* rhombohedral SiC (R-3m), uniaxially strained by +1.6% along [11-20]: MEAM (force field) wavenumber of the lowest-lying optical phonon at the Brillouin zone centre (negative if imaginary) 324.0 cm^-1
* zinc-blende InP (F-43m), -1.2% biaxial strain in the (001) plane: GFN1-xTB (tight binding) E(ε) − E(0) 1.872 meV/atom, half-trace of the in-plane stress tensor (compression negative) -0.954 GPa
* tetragonal SnZn2Gd5 (I4/mcm): PBE+U net spin moment 4.81 μ_B/atom
* rhombohedral TiSc2PbO6 (R32), external pressure of 3 GPa: PET-MAD-S 1.6+D3(BJ) (machine-learned potential) cell volume per atom 12.3 Å³/atom
* orthorhombic SnPbTe2 (Pmma): PET-OMat-S (machine-learned potential) cell volume per atom 34.8 Å³/atom
* MoAs (P63/mmc): DFT (LDA) (remark: doubtful: it includes the strain energy of another functional's geometry) formation energy -0.28 eV atom⁻¹
* hexagonal InSc2P3 (P-6m2): MACE-MPA-0 (machine-learned potential) wavenumber of the lowest-lying optical phonon at the Brillouin zone centre (negative if imaginary) 81.14 cm^-1
* M'-TaYO4: DFT (PBEsol) average electron effective mass 1.69 m_e